rev-vdW-DF2 gives Al(C2H5)3 on the Al/Ni-terminated (110) surface of NiAl at an initial Cl coverage of 6.4 atoms nm⁻² (periodic surface cell of 0.94 square nanometres) (remark: the layer rearranges into a higher form than its reference, and a lower one may exist; it may split as it lands; the search may have missed a lower arrangement of the layer) a r_max(Al–C), adsorbate-internal bonds of 2.04 Å and a longest C-C bond length in the adsorbate of 1.54 Å.